When GaInS₃ [P-3m1] is calculated with r²SCAN+rVV10, the E_form is -0.77 eV per atom. When AuBiNa₂ [Cmcm] (temperature: 600, doping: 19) is calculated with a relaxation time of 10 fs in r²SCAN with spin-orbit coupling, the maximum n-type power factor at 600 K (τ = 10 fs) is 24.8 μW/(cm K²) and the p-type PF_max (600 K, τ = 10 fs) is 43.9 μW/(cm K²). When F₆Na₃Sc [Fm-3m] is calculated with r²SCAN, of the electrons alone, at long wavelengths, the birefringence magnitude is 0.000 and the n is 1.389. Measurements on F6Na3Sc (β, P21/c) find a refractive index of 1.368 (at 589 nm, in the basal plane). When CsS₂TeTl [Cc] is calculated with DD-RSH-CAM with spin-orbit coupling, the calculated Eg^dir − Eg (DD-RSH-CAM) is 0.07 eV. When Cl₃CsCu₂ [Cmcm] is calculated with r2SCAN (remark: without LO-TO splitting), the highest optical phonon frequency at Γ is 281 cm^-1. When AlAuGa [F-43m] is calculated with r2SCAN, the width of the spectral range with hyperbolic behavior is 0.00 eV, the CIE 1976 a,b chroma is 25, the CIE L* is 68, the a* (+ red, − green) is 22, the b* color value (+ yellow, − blue) is -13 and the lowest plasma energy ħω_p over all polarisations is 8.00 eV. We ran r²SCAN, for the best-conducting or the mean polarisation on Al₄AuCu [I4₁/amd] and found that its lowest plasmon excitation energy (polarization-averaged or polarized along the best-conducting direction) is 2.04 eV. When MnNaO₄ [I4₁/a] is calculated with r2SCAN, the atomic volume is 12.9 Å^3/atom. We ran r²SCAN, of the electrons alone, at long wavelengths on O₆WY₂ [P2₁2₁2₁] and found that its n is 2.070 and its birefringence magnitude is 0.002. When SrYO2I [Cmcm] is calculated with HSE06, the calculated minimum direct band gap is 4.35 eV, the crystallographic density Dx is 4.79 g/cm3 and the formation energy ΔEcp relative to the most competing phases is 103 meV atom⁻¹. When AlAs₂CaGa [R3m] (start: r²SCAN) is calculated with G0W0 from r²SCAN, the lowest direct QP gap from one-shot GW starting from r2SCAN is 1.10 eV and the ΔEg (direct minus fundamental, G0W0 from r²SCAN) is 0.09 eV. We ran r2SCAN on CdIn₂Te₄ [I-42m] and found that its high-frequency relative permittivity is 8.59.